Formula  Symmetry  System  Functional  Remark  Result
Si(110) with a monolayer of H (one on each outermost Si atom)  -  etch step (*Si)(*SiH)SiF2 + HCl(g) → (*Si)SiClF2 + *SiH2 (HCl breaking the Si-Si chain bond; once the site has reacted with 1 HF), 1.25 nm² cell  r²SCAN+rVV10  -  Si–Cl distance of the newly created bond at the product geometry 2.12 Å; Si–H distance of the newly created bond at the product geometry 1.50 Å
oxygen vacancy in amorphous indium–gallium–zinc oxide (In:Ga:Zn atomic ratio 1:1:2)  -  162-atom sample no. 1  DD-PBE0 + transition-state theory with r²SCAN prefactors  a learned potential made the glass; not checked against measurements; corrected for the glass's own relaxation  log₁₀(D / cm² s⁻¹) at 100 °C for EF = E_CBM, including trapping at q = 0 -31.0; log₁₀(D / cm² s⁻¹) at 200 °C for EF = E_CBM, including trapping at q = 0 -24.4; log₁₀(D / cm² s⁻¹) at 300 °C for EF = E_CBM, including trapping at q = 0 -20.1; log₁₀(D / cm² s⁻¹) at 400 °C for EF = E_CBM, including trapping at q = 0 -17.1
4H-SiC  P63mc  C on Si's site next to P on Si's site, 4H polytype, charge +1, C1 symmetry, local vibrational mode: the highest of 7, mostly of atoms other than the defect's C and P, in a phonon gap  RPBE at r²SCAN's lattice  its lab check passed, but had no case like this  wave number within the harmonic approximation 719 cm-1
SiH3Br* → SiH2Br* + H* on Mo(111)  -  -  rev-vdW-DF2  not checked against measurements  energy change of the surface reaction, each species adsorbed on its own -0.69 eV